{"compound": "V2NP", "space_group": "P63/mmc, no. 194", "method": "MS-PBEl", "cell volume per atom [Å³ per atom]": 11}
{"compound": "NaAgTe", "space_group": "P63/mmc, no. 194", "method": "hybrid DFT (HSE06)", "calculated energy gap [eV]": 1.1}